1. gaseous AlF(OH)⁺, singlet, cation of: fluoro(hydroxo)aluminium: ωB97X-D3(BJ) Al–F distance 1.596 Å, Al–O distance 1.585 Å, F–Al–O valence angle 180 degrees
2. O_i in an m-ZrO2(010) stack with TiN(001) electrodes on both sides, 2.0 Å from the electrode's outer plane at interface 1, 9.2×10¹³ per cm²: LAK (remark: one site in one model; the defect moves or rebonds away from this site; not checked against measurements) defect formation energy for electrons exchanged with the electrode Fermi level, with respect to O2 molecules -5.57 eV
3. amorphous In-Ga-Zn oxide (In:Ga:Zn = 4:1:1), O atom (bonded to 1 In and 2 Zn; 3.17 Å from the defect) at interstitial H (charge -1; as H on metal; nearest metals Zn at 1.7 Å, In at 2.1 Å, Ga at 2.2 Å, In at 3.2 Å and In at 3.7 Å): r2SCAN (remark: not checked against measurements; a learned potential made the glass; usually not the lowest form at this charge; includes a lasting rearrangement of the glass; without the cell's charged background, about 0.2 eV higher per unit of positive charge; with the core hole its sign may differ) initial-state O 1s core-level binding energy shift relative to the O average in the defect-free film -0.05 eV, initial-state O 1s core-level shift (CLS) from the same atom's binding energy in the pristine structure 0.27 eV
4. gaseous Ti(C5H12N3)2(C5H5)Cl (C5H12N3 has SMILES CN(C)C(=[N-])N(C)C), from the crystal with space group P21/c, 4 formula units per primitive cell: rev-vdW-DF2 total dipole moment μ_tot 6.33 D, Ti-Cl bond length (avg.) 2.336 Å, Ti-N bond length (avg.) 1.848 Å, Ti-C bond length (avg.) 2.412 Å
5. gaseous AsFBr, name: bromofluoroarsenic: B2GP-PLYP-D3(BJ)//ωB97X-D3(BJ) (remark: not checked against measurements; a ground state's spin is unsure) adiabatic electron affinity 1.50 eV, vertical electron detachment energy of the anion 1.63 eV
6. β-Si3N4(0001) terminated with 6.0 NH2 and 6.0 NH groups per nm², reaction N-Ti(NMe2)3* + NH3 → N-Ti(NH2)(NMe2)2* + HNMe2 (co-reactant's ligand exchange; following N-H* + Ti(NMe2)4 → N-Ti(NMe2)3* + HNMe2; the grafted Ti is bonded to one NH of the surface), 1.50 nm² cell: RPBE//r2SCAN+rVV10 (remark: not checked against measurements; includes a rearrangement after desorption) desorption energy of the gaseous product -1.14 eV
7. layered hexagonal (held flat) AlN with Zn on 4.17% of the cation sites and Hf on 4.17% of the cation sites, stress-free, one quasi-random Al44Zn2Hf2N48 cell: PBEsol (remark: not checked against measurements) cell length a 3.325 Å, c-axis lattice parameter 4.193 Å
8. glassy InGaZnO4, O atom (bonded to 2 In and 1 Ga; 3.83 Å from the defect) at an O vacancy holding one H (charge -1; as H on metal; the missing O was bonded to 3 In; nearest metals In at 1.9 Å, In at 2.0 Å, In at 2.2 Å, Zn at 3.0 Å and In at 3.1 Å): LAK on r2SCAN geometries (remark: such values missed their lab check; a learned potential made the glass; it may ionize in a larger cell; metals trap two of the electrons, and in HSE06 such forms are almost never as stable as charge +1) ¹⁷O quadrupolar coupling constant C_Q 5.31 MHz
9. dissociation of adsorbed N2H4 into adsorbed NH2NH and H on CH2CHCH2-precovered Mo(110) (2.7 CH2CHCH2 per nm²), 1.12 nm² cell: optB88-vdW//rev-vdW-DF2 (remark: the same calculation in rev-vdW-DF2 missed its lab check on clean surfaces' barriers; any barrier to entering the layer is left out) transition-state energy referenced to the vapor-phase reactant -0.55 eV
10. β-Ga2O3 (C2/m) with Br on 2.78% of the O sites (1.6×10²¹ cm⁻³), periodic array of neutral dopants, site beside 3 Ga (1 of them tetrahedral), at the undoped r2SCAN lattice, no spin-orbit coupling: LAK on r2SCAN geometries (remark: not checked against measurements; forms that distort the whole host were lower) free-electron density normalized to the dopant density (n/N_dop) 1
11. silicon–silver neutral-atom pair in isolation, lowest electronic state found, spin-unrestricted: scalar-relativistic MP2 (remark: less sure, as one determinant describes the pair poorly; unlike r2SCAN's) net number of unpaired electrons at 0.8 Å 3
12. the gas-phase dissociative ionization e⁻ + PtCl(CO) → Pt(CO) + Cl⁺ + 2 e⁻: ωB97M-V//ωB97X-D3(BJ) (remark: not checked against measurements; unsure, as CCSD(T) disagrees) thermochemical threshold at 0 K 16.30 eV